ordered AgTe0.5SSe0.5 (010) (Cmc21), 12.6 Å film; HISS; electron affinity 4.08 eV